Calculated properties

Crystal & Space group & System & Functional & Remark & Result \\
\hline
hexagonal boron nitride & - & Si–vacancy complex (Si_B–V_N), at the measured lattice, charge +1, spin 1/2, about C2 symmetry, nucleus: N with 2 B at 1.44 to 1.47 Å and 1 Si at 1.71 Å, 2.83 Å from the atom with the most spin, mean of 2 alike & PBEsol on HSE06 geometries & - & isotropic hyperfine parameter A_iso of ¹⁴N 5.26 MHz; nitrogen-14 anisotropic hyperfine parameter (A∥ − a)/2 1.55 MHz; ¹⁴N NQCC 0.57 MHz; site spin magnetisation (Voronoi-cell integration) 0.025 electrons \\
wurtzite GaN & P63mc & B on Ga's site next to Mn on Ga's site, charge -1, spin 5/2, about C1 symmetry, nucleus: N with 3 Ga at 1.91 Å and 1 Mn at 2.08 Å, 2.08 Å from the atom with the most spin & r2SCAN on HSE06 geometries & in a test radical the isotropic part was over 25% off the all-electron value & isotropic hyperfine parameter A_iso of ¹⁴N 2.66 MHz; nitrogen-14 anisotropic hyperfine parameter (A∥ − a)/2 0.39 MHz \\
wurtzite aluminum nitride & No. 186 & Y–vacancy complex (Y_Al–V_Al), charge -2, spin 1/2, about Cs symmetry, nucleus: N with 3 Al at 1.80 to 1.82 Å, 3.44 Å from the atom with the most spin, mean of 2 alike & PBEsol on HSE06 geometries & - & isotropic hyperfine parameter A_iso of ¹⁴N 1.59 MHz; nitrogen-14 anisotropic hyperfine parameter (A∥ − a)/2 1.65 MHz; ¹⁴N NQCC -0.49 MHz; site spin magnetisation (Voronoi-cell integration) 0.035 electrons \\